Calculated properties

V3NbO8 in Cmmm, #65, neutral point defect O_{i}, calculated in a cell of 24 atoms by HSEsol => net spin moment of the cell 6 μB, largest spin moment on one atom 1.371 μB
proustite silver thioarsenite, point defect Si_{As}, substituted fraction x = 1/4 by DFT-PBE => net spin moment of the cell 0.903 μB, largest spin moment on one atom 0.266 μB
tetragonal lithium metaborate, neutral point defect H_{i}, calculated in a cell of 32 atoms by DFT-PBEsol => net spin moment of the cell 1 μB, largest spin moment on one atom 0.338 μB
Al2Sc3N5 in R-3m, #166, neutral point defect v_{Sc} (site 2 of 2), calculated in a cell of 40 atoms by RPBE (remark: doubtful: the moment doesn't fit the electron count, so bands are partly filled on this k-mesh) => net spin moment of the cell 1.154 μB, largest spin moment on one atom 0.156 μB
InScYN3 in I4mm, #107, point defect C_{N} (next to 4 In, 1 Sc and 1 Y), substituted fraction x = 1/15 by r2SCAN+D3(BJ) => net spin moment of the cell 1 μB, largest spin moment on one atom 0.518 μB
Li6O2ClBr in P4/mmm, #123, neutral point defect v_{Li} (2-fold site), calculated in a cell of 30 atoms by DFT-PBE => net spin moment of the cell 0.990 μB, largest spin moment on one atom 0.248 μB
Al2Ga3InN6 in Cm, #8, point defect Mn_{Al} (site 1 of 2), 16.7% Mn doping by r2SCAN+rVV10 => net spin moment of the cell 4 μB, largest spin moment on one atom 3.245 μB
aluminum monosulfide, point defect Ge_{Al} in a sheet, substituted fraction x = 1/18 by DFT (LDA) (remark: doubtful) => net spin moment of the cell 0.000 μB, largest spin moment on one atom 0.000 μB
GaIn3S4 in P3m1, #156, point defect Cd_{In} (site 1 of 3), substituted fraction x = 1/12 by PBE+D3(BJ) (remark: doubtful: the moment doesn't fit the electron count, so bands are partly filled on this k-mesh) => net spin moment of the cell 0.555 μB, largest spin moment on one atom 0.033 μB
ZrSSe in P3m1, #156, neutral point defect v_{S} (site 1 of 3), calculated in a cell of 36 atoms by r2SCAN+D3(BJ) (remark: doubtful: the moment doesn't fit the electron count, so bands are partly filled on this k-mesh) => net spin moment of the cell 1.777 μB, largest spin moment on one atom 0.193 μB
Mo3KS3 in P6_3/m, #176, point defect Nb_{Mo}, substituted fraction x = 1/12 by DFT-PBEsol (remark: doubtful) => net spin moment of the cell 0.202 μB, largest spin moment on one atom 0.020 μB
AlGa5N6 in R3, #146, point defect Fe_{Ga} (site 1 of 3), 20% Fe doping by DFT-PBEsol => net spin moment of the cell 5 μB, largest spin moment on one atom 3.437 μB